Formula & System & Theory & Remark & Result \\
\hline
InGaZnO$_{4}$ in the amorphous phase & O atom (bonded to 1 In, 2 Ga and 1 Zn; 3.01 Å from the defect) at an O vacancy holding two H (charge 0; as two H on metals; the missing O was bonded to 1 In and 2 Ga; nearest metals Ga at 2.0 Å, Ga at 2.0 Å, In at 2.4 Å, Zn at 2.9 Å and Zn at 3.0 Å) & LAK on r2SCAN geometries & such values missed their lab check; a learned potential made the glass & oxygen-17 quadrupolar coupling C_Q 3.64 MHz \\
a-In–Ga–Zn–O with cation ratio In:Ga:Zn = 4:2:3 & O atom (neighbours Ga at 1.94 Å (which has 4 O), In at 2.14 Å (5 O), In at 2.16 Å (6 O), In at 2.25 Å (6 O); 3.78 Å from the defect) at interstitial H (charge -1; as H on metal; nearest metals In at 1.9 Å, Ga at 2.0 Å, Ga at 2.1 Å, Ga at 2.8 Å and Zn at 3.4 Å) & LAK on r2SCAN geometries & such values missed their lab check; a learned potential made the glass; usually not the lowest form at this charge & oxygen-17 quadrupolar coupling C_Q 3.36 MHz; EFG tensor asymmetry 0.23 \\
amorphous In-Ga-Zn oxide (In:Ga:Zn = 10:1:1) & O atom (bonded to 2 In and 1 Ga; 3.59 Å from the defect) at an O vacancy holding one H (charge -1; as H on metal; the missing O was bonded to 3 In; nearest metals Ga at 1.6 Å, In at 2.1 Å, In at 2.1 Å, In at 2.2 Å and In at 3.9 Å) & LAK on r2SCAN geometries & such values missed their lab check; a learned potential made the glass; it may ionize in a larger cell; metals trap two of the electrons, and in HSE06 such forms are almost never as stable as charge +1 & oxygen-17 quadrupolar coupling C_Q 4.08 MHz \\
Ga$_{2}$O$_{3}$ in the amorphous phase & O atom (bonded to 3 Ga; 2.50 Å from the defect) at an O vacancy holding two H (charge +2; as one H on metal and a hydroxyl; the missing O was bonded to 4 Ga; nearest metals Ga at 1.8 Å, Ga at 2.1 Å, Ga at 2.2 Å, Ga at 2.4 Å and Ga at 3.3 Å) & DFT-r2SCAN & such values missed their lab check; a learned potential made the glass & oxygen-17 quadrupolar coupling C_Q -4.80 MHz; EFG tensor asymmetry 0.85 \\
a-In–Ga–Zn–O with cation ratio In:Ga:Zn = 3:1:2 & O atom (bonded to 3 In and 1 Zn; 3.05 Å from the defect) at an O vacancy (charge 0; the missing O was bonded to 3 In; nearest metals In at 1.3 Å, In at 1.9 Å, In at 2.6 Å, In at 3.6 Å and Zn at 3.8 Å) & DFT-r2SCAN & such values missed their lab check; a learned potential made the glass & oxygen-17 quadrupolar coupling C_Q -1.53 MHz; EFG tensor asymmetry 0.14 \\
amorphous In-Ga mixed oxide with a molar In-to-Ga ratio of 1:5 & O atom (bonded to 1 In and 2 Ga; 2.89 Å from the defect) at an O vacancy (charge +2; the missing O was bonded to 4 Ga; nearest metals Ga at 2.2 Å, Ga at 2.2 Å, Ga at 2.5 Å, Ga at 2.7 Å and Ga at 3.5 Å) & HSE06 on r2SCAN geometries & such values missed their lab check; a learned potential made the glass & oxygen-17 quadrupolar coupling C_Q 6.04 MHz \\